crystal & symmetry & system & functional & result \\
\hline
orthorhombic ordered In0.5Ga0.5S0.5Te0.5 & Ima2 & 4.5 GPa & HISS+SOC & conduction-band effective mass 0.42 mₑ \\
C15H7Cl2N4O2 & P21/c & - & PET-MAD-S 1.6+D3(BJ) (machine-learned potential) & wavenumber of the lowest-lying optical phonon at the Brillouin zone centre (negative if imaginary) 22.74 cm⁻¹ \\